With r2SCAN, we obtain for tetragonal ZnIn4 (space group I4/mmm, #139) an absorptive part of the interband relative permittivity at 0.5 eV of 76, an absorptive part of the interband relative permittivity at 0.75 eV of 82, an absorptive part of the interband relative permittivity at 1 eV of 62, an absorptive part of the interband relative permittivity at 1.25 eV of 37, an absorptive part of the interband relative permittivity at 1.5 eV of 31 and an absorptive part of the interband relative permittivity at 2 eV of 12.